{"formula": "SnSb2Te3", "sg": "P-3m1", "xc": "DFT (r2SCAN)", "minimum site-exchange energy of two unlike atoms [eV]": -0.09}
{"formula": "strontium indate", "sg": "Pnma", "xc": "hybrid DFT (HSE06)", "minimum site-exchange energy of two unlike atoms [eV]": 2.42}
{"formula": "Al4Co2Fe", "sg": "I4/mmm", "xc": "DFT (r2SCAN)", "minimum site-exchange energy of two unlike atoms [eV]": 0.20}
{"formula": "SrZrTe3", "sg": "Pnma", "case": "elements: metals", "xc": "r2SCAN+rVV10", "minimum site-exchange energy of two unlike atoms [eV]": 2.70}